r2SCAN+rVV10 predicts that the etch step (*Si)2SnCl2 → the surface without it + SnCl2(g) (SnCl2 leaving; once the site has reacted with 1 Cl2; Sn in place of the reacting Si atom) on Cl-Si(100) surface (2×1, 1 Cl on each dimer atom) (cell area 1.18 nm²) (remark: includes the strain of a crowded layer) has an outward dipole difference per cell, μ_final − μ_initial, between the surfaces after and before the step, with any gaseous product desorbed of 0.12 e Å.